{"compound": "φ-AgIn2 (101)", "space_group": "#140", "system": "4.3-Å-thick slab", "method": "revPBE", "calculated bandgap energy [eV]": 0.0, "expt.": "bulk AgIn2 (C16, I4/mcm): band gap = 0 eV (a metal, no gap)"}
{"compound": "scheelite-type LuVO4", "space_group": "I41/a", "method": "r2SCAN meta-GGA", "calculated bandgap energy [eV]": 2.9, "expt.": "LuVO4 (I41/amd): band gap = 3.8 eV (single crystal)"}
{"compound": "trigonal HgZn2Te3 (11-20)", "space_group": "#156", "system": "8.8-Å-thick slab", "method": "HSE06@PBE", "calculated bandgap energy [eV]": 2.0}
{"compound": "orthorhombic PdAuSn8 (010)", "space_group": "#21", "system": "17.3-Å-thick slab", "method": "r2SCAN meta-GGA", "calculated bandgap energy [eV]": 0.0}
{"compound": "monoclinic HfTaS2Te2", "space_group": "#10", "method": "DFT-LDA", "calculated bandgap energy [eV]": 0.0}
{"compound": "B2NP", "space_group": "P3m1", "method": "r2SCAN meta-GGA", "calculated bandgap energy [eV]": 0.5}
{"compound": "tetragonal TiTa2N3", "space_group": "#139", "method": "DFT-LDA", "calculated bandgap energy [eV]": 0.0}
{"compound": "Na2MnCl4", "space_group": "Pbam", "method": "r2SCAN meta-GGA", "calculated bandgap energy [eV]": 3.2}